{"formula": "Cl6Na2RbSc", "sg": "C2, #5", "xc": "HSE", "calculated VBM–CBM gap [eV]": 5.85}
{"formula": "Ba2GeO4", "sg": "Pnma, #62", "xc": "r2SCAN shifted to the HSE06 gap", "n_a(589 nm)": 1.75, "index of refraction for b-polarized light (589 nm)": 1.76, "n (E ∥ c, λ = 589 nm)": 1.76, "lab value": "refractive index 1.87 (orthorhombic, at 589 nm, greatest principal value), refractive index 1.83 (orthorhombic, at 589 nm, least principal value)"}
{"formula": "Cu5La2Pd", "sg": "Cmcm, #63", "xc": "r²SCAN", "unscreened plasma energy of the conduction electrons [eV]": 3.48, "minimum Drude plasma frequency over polarization directions [eV]": 2.47, "lowest plasmon energy ħω_pl [eV]": 11.44, "plasmonic quality factor −ε_1/ε_2 at 633 nm": 0.42, "absorptance averaged over the solar spectrum in the opaque limit [%]": 38, "VLT (10 nm film) [%]": 34}
{"formula": "K3DyY2S6", "sg": "C2/m", "xc": "HSE", "remark": "4f levels left out", "calculated VBM–CBM gap [eV]": 3.26}
{"formula": "Bi2FLa2OS4", "sg": "P-4m2, #115", "xc": "r²SCAN", "abs. cross section per particle volume (small sphere in water, 400–700 nm) [μm²/μm³]": 14, "abs. cross section per particle volume (small sphere in water, 700–1350 nm) [μm²/μm³]": 15}
{"formula": "Pd2Ag3", "sg": "P21/m", "xc": "r²SCAN", "shortest Pd–Ag bond length [Å]": 2.69, "shortest Pd–Pd bond length [Å]": 2.70, "shortest Ag–Ag bond length [Å]": 2.75}
{"formula": "Cs6H4S", "sg": "Cmcm, #63", "xc": "r2SCAN+rVV10", "formation energy from the elements [eV atom⁻¹]": -0.54}
{"formula": "Mg3(PO4)2·8H2O", "sg": "C2/c", "xc": "HSE", "calculated lowest direct bandgap [eV]": 6.98, "calculated band-gap energy (incl. SOC) [eV]": 6.98}
{"formula": "Rh6VZn5", "sg": "Cmmm, #65", "xc": "r²SCAN", "real relative permittivity (n² − k²) at 633 nm": -0.19, "imaginary part of the dielectric function at 633 nm": 29}
{"formula": "Pd5RuSc6", "sg": "Cmmm, #65", "xc": "r²SCAN", "imaginary part of the interband dielectric function at 3 eV": 6.6, "imaginary part of the interband dielectric function at 5 eV": 13}
{"formula": "Ca4CuRh2Zn", "sg": "P-6m2, #187", "xc": "r2SCAN+rVV10", "abs. cross section per particle volume (small sphere in water, 400–700 nm) [μm²/μm³]": 27, "abs. cross section per particle volume (small sphere in water, 700–1350 nm) [μm²/μm³]": 11}
{"formula": "La3PtRh2Sn3", "sg": "P-62m, #189", "xc": "r²SCAN", "L*": 77, "a* coordinate in CIELAB color space": 1, "CIELAB b* (+ yellow, − blue)": 0.00, "CIE 1976 a,b chroma": 1}
{"formula": "CdF6K2Sr", "sg": "P21/c, #14", "xc": "r2SCAN shifted to the HSE06 gap", "energy at which direct absorption first reaches 1 per micrometre [eV]": 7.59, "calculated absorption threshold measured from the band-gap energy [eV]": 0.57, "energy at which direct absorption first reaches 10 per micrometre [eV]": 8.26, "absorption coefficient at 589 nm from direct transitions [per μm]": 0.00, "photovoltaic efficiency limit of a 0.5 μm film from direct optical transitions [%]": 0.0}
{"formula": "SrMgIn2Ga2", "sg": "P-3m1", "xc": "r²SCAN", "abs. cross section per particle volume (small sphere in water, 400–700 nm) [μm²/μm³]": 11, "abs. cross section per particle volume (small sphere in water, 700–1350 nm) [μm²/μm³]": 3.9}
{"formula": "Au2Bi3Ca3", "sg": "Cmcm, #63", "xc": "r2SCAN+rVV10", "mean Bader atomic volume of calcium [Å3]": 15.3, "mean Bader atomic volume of gold [Å3]": 30.3, "mean Bader atomic volume of bismuth [Å3]": 37.7}
{"formula": "I8Na6Ti", "sg": "R-3m, #166", "xc": "HSE", "calculated VBM–CBM gap [eV]": 2.79}